Computed values

- ordered Sn0.3Ge0.1Si0.6 (Cm): r²SCAN lattice parameter a 7.106 Å, b-axis length 4.105 Å, cell parameter along the c axis 16.98 Å